compound & symmetry & system & theory & remark & work function [eV] \\
\hline
Pt4NiCu5 & - & (100) film, about 13 Å thick (on the ordered crystal's own axes), with Ru for the outermost Cu & DFT-HSE06 & doubtful & 4.48 \\
Ga2Al & P4/mmm & (001) surface, 6.1 Å film & DFT-PBEsol & - & 4.58 \\
Nb2W5(0001) surface & R-3m, No. 166 & film thickness 19.3 Å & optB88-vdW & - & 4.44 \\
MnFe2Ni3(100) surface & C2/m, No. 12 & film thickness 14.9 Å & DFT (LDA) & - & 4.19 \\
LaNi2Ga(10-10) surface & P63/mmc, No. 194 & film thickness 3.6 Å & r²SCAN+rVV10 & - & 3.09 \\
VNi2Ga(110) surface & Fm-3m, No. 225 & film thickness 8.1 Å & DFT-PBEsol & - & 4.65 \\
CrIr4 & - & slab cut parallel to the (110) plane, approx. thickness: 8 Å, orientation: {210} (parent cubic basis) & PBEsol+SOC & - & 5.07 \\
ZrTeS4 & - & neutral V_Te in a sheet, 36-atom supercell & DFT-r2SCAN & - & 6.55 \\
MgLa2Y(100) surface & C2/m, No. 12 & film thickness 5.2 Å & HISS & - & 2.89 \\
Fe8Sn & I4/mmm & (100) surface, 11.3 Å film & DFT-PBEsol & doubtful & 4.03 \\
Hf2S3 & C2/m & (010) surface, 5.3 Å film & DFT-HSE06 & - & 4.27 \\
PdIn4(101) surface & P4/nbm, No. 125 & film thickness 4.3 Å & DFT-PBEsol & - & 4.09 \\
WPt5Cu4(110) surface & P4/mmm, No. 123 & film thickness 5.9 Å & vdW-DF & - & 5.15 \\
Ag5F6 & C2/m & (010) surface, 9.7 Å film & HISS & - & 6.61 \\
BaMg3(110) surface & Fm-3m, No. 225 & film thickness 22.0 Å & DFT-r2SCAN & - & 2.55 \\
Ti2TaNbO8(010) surface & Immm, No. 71 & film thickness 9.9 Å & DFT-PBEsol & doubtful & 4.55 \\
MoRh2 & Pnma & (001) surface, 16.4 Å film & HISS & - & 4.27 \\
Zr4GeC2S(11-20) surface & P-6m2, No. 187 & film thickness 8.4 Å & r²SCAN+D3(BJ) & - & 3.20 \\
ScPdCuSn(110) surface & F-43m, No. 216 & film thickness 4.5 Å & DFT-r2SCAN & - & 3.92 \\
Mg2PtAl(0001) surface & P63/mmc, No. 194 & film thickness 12.9 Å & HSE12 & doubtful & 3.03 \\
Ta3W4Mo2 & P-3m1 & (10-10) surface, 7.8 Å film & r²SCAN+SOC & - & 4.07 \\
BiTeSe4 & P2/m, No. 10 & 2D form, 1L & optB86b-vdW & - & 5.79 \\
PtCu2(001) surface & I41/amd, No. 141 & film thickness 16.7 Å & DFT-r2SCAN & - & 5.25 \\
NiSbS & P213 & (001) surface, 8.8 Å film & DFT (LDA) & - & 4.76 \\